Calculated properties

Task: estimate the BLYP result for the (110) facet of tetragonal CrRh [P4/mmm] (5.5-Å-thick slab) (remark: doubtful: it includes the strain energy of another functional's geometry).
Answer: surface formation energy 1.84 J m-2

Q: What does r2SCAN+D4 give for the (11-20) facet of hexagonal dilithium peroxide [P-6m2] (4.7-Å-thick slab)?
A: The surface formation energy is 1.20 J m-2.